Calculated properties

## monoclinic ordered K₁.₅Li₀.₅PaS₃ (space group C2/m, #12)
r²SCAN+rVV10 results
electron mass (at 8° from the normal to the ab plane): 3.5 m_e
electron mass (at 8° from a): 6.7 m_e
electron mass (along b): 9.1 m_e

## monoclinic Ag₂F₈IrLi (space group P2/m, #10)
r²SCAN+rVV10 results
electron mass (along [101]): 0.80 m_e

## tetragonal H₂Ra₂Te (space group I4/mmm, #139)
r²SCAN+rVV10 results
electron mass (in the ab plane): 0.77 m_e
electron mass (along c): 0.22 m_e

## C12H14N4O3 (space group P-1)
r²SCAN+rVV10 results
electron mass (at 3° from [1−11]): 3.9 m_e
electron mass (at 11° from [1−1−1]): 11 m_e
electron mass (along [110]): 28 m_e

## monoclinic As₂FeO₆ (space group C2/m, #12)
r²SCAN+U results
electron mass (at 2° from the normal to the bc plane): 0.33 m_e
electron mass (along b): 0.34 m_e
electron mass (at 2° from c): 0.46 m_e

## triclinic AuCu₃F₈ (space group P1̄, #2)
r2SCAN meta-GGA results
electron mass (along b): 6.6 m_e

## rhombohedral C₁₂H₂₄Br₂N₆S₃Zn (space group R3, #146)
r²SCAN+rVV10 results
electron mass (in the ab plane): 8.2 m_e
electron mass (along c): 4.3 m_e

## orthorhombic ordered TiI₁.₅Cl₀.₅ (space group Pmn2₁, #31)
r²SCAN+U+rVV10 results
electron mass (along a): 4.5 m_e
electron mass (along b): 5.9 m_e
electron mass (along c): 15 m_e

## Na3Sc2AlO6 (space group C2/m)
r2SCAN meta-GGA results
electron mass (along a): 0.97 m_e
electron mass (along b): 1.1 m_e
electron mass (normal to the ab plane): 9.5 m_e

## orthorhombic ClCuHgSe (space group Pbam, #55)
r2SCAN meta-GGA results
electron mass (along b): 0.31 m_e
electron mass (along a): 0.35 m_e
electron mass (along c): 0.46 m_e

## monoclinic C₆H₈CdN₆O₆ (space group P2₁/c, #14)
r²SCAN+rVV10 results
electron mass (along b): 6.7 m_e
electron mass (at 14° from [101]): 11 m_e
electron mass (at 21° from c): 29 m_e

## Ag2HgOCl2 (space group Cmc21)
r2SCAN meta-GGA results
electron mass (along c): 0.37 m_e
electron mass (along b): 0.45 m_e
electron mass (along a): 0.62 m_e

## Rb2VCl4F2 (space group C2/m)
r²SCAN+U+rVV10 results
electron mass (along b): 18 m_e
electron mass (along a): 24 m_e

## monoclinic K₂S₅Ti₂ (space group C2/c, #15)
r2SCAN meta-GGA results
electron mass (along b): 1.2 m_e
electron mass (at 3° from [10−1]): 1.4 m_e
electron mass (at 11° from [101]): 3.8 m_e

## SiTe (space group Cm)
r²SCAN+rVV10 results
electron mass (at 5° from c): 0.21 m_e
electron mass (at 5° from the normal to the bc plane): 0.67 m_e
electron mass (along b): 1.6 m_e

## triclinic rhenium ditelluride (space group P1̄, #2)
r²SCAN+rVV10 results
electron mass (at 10° from [1−10]): 0.71 m_e
electron mass (at 11° from [110]): 1.1 m_e
electron mass (at 5° from the normal to the ab plane): 1.9 m_e